DFT results

[r2SCAN] monoclinic Y₄GeSeS₂ [P2/m] (remark: metallic, and in good metals electrons carry most of the heat): Pugh's ratio B/G = 1.53, longitudinal speed of sound = 5.51 km/s, vt = 3.25 km/s, average sound velocity = 3.60 km/s, Debye temperature = 377 K, glass limit of κ_lat = 0.83 W m-1 K-1
[r2SCAN] orthorhombic Ca₂NiCu₂ [Immm]: volume-normalised absorption cross-section of a small spherical particle in water over 400–700 nm = 26 μm²/μm³, volume-normalised absorption cross-section of a small spherical particle in water over 700–1350 nm = 6.2 μm²/μm³
[r2SCAN] orthorhombic Mg₈Au₂Al [Imm2]: bulk modulus B0 = 59 GPa
[r2SCAN] Y3CoSn3 [C2/m]: d ln μ/d ln V of the magnetic moment μ = 0.79, bulk modulus of elasticity = 73.4 GPa
[r2SCAN] trigonal U₂AsON [P3m1]: As 4p electron count per atom (filled states) = 3.5, EF-referenced center of mass of the occupied As 4p partial DOS = -2.33 eV, O 2p electron count per atom (filled states) = 4.6, EF-referenced center of mass of the occupied O 2p partial DOS = -5.82 eV, N 2p electron count per atom (filled states) = 3.7, EF-referenced center of mass of the occupied N 2p partial DOS = -3.77 eV
[r2SCAN] tetragonal Sr₂MgPd₄Ge₃ [P4̄m2]: size of the Mg NMR quadrupolar coupling CQ = 3.45 MHz, highest NQR transition frequency for Mg = 1.04 MHz
[r2SCAN] orthorhombic RaVS₃ [Cmc2₁]: on-site magnetic moment m_V = 0.91 μ_B
[r2SCAN] V5Cr [Cmmm]: intraband plasma frequency = 6.20 eV, RMS Fermi velocity = 3.90 ×10⁵ m/s, ρ0λ product = 5.49 ×10⁻¹⁶ Ω m², lowest plasma frequency ωp = 5.75 eV, maximum plasma energy ħω_p = 6.96 eV, resistivity scaling figure of merit ρλ for the best axis = 4.16 ×10⁻¹⁶ Ω m²